Simulation summary

* hydrogen-passivated Si(100)-2×1 surface with one hydrogen atom on each dimer atom, etch step (*Si)2(*SiH)SiBr + HF(g) → (*Si)2SiBrF + *SiH2 (HF breaking the Si-Si dimer bond), supercell cross-section 1.18 nm²: r2SCAN+rVV10 (remark: this method missed its lab check on barriers) activation energy from the adsorbed state 1.73 eV, transition-state energy relative to the separated reactants 1.38 eV, reverse barrier height 2.59 eV
* a-SiO2 with free OH at 1.4 per nm², ligand transfer O* + Hhfac → O-H* + hfac*, which hands hfac to a top Si atom (originally bonded to 4 O), 1.45 nm^2 surface supercell: r2SCAN+rVV10 (remark: not checked against measurements; a higher saddle may lie on the way; one patch of a glass that a learned potential made; the barrier may be largely the molecule's release from another site; the site is in a strained three-membered ring; the surface is metastable, as it has a lower form) activation energy from the adsorbed state 1.03 eV, transition-state energy relative to the separated reactants -0.04 eV, overall activation energy, taken as the largest climb from any state to a later one 1.03 eV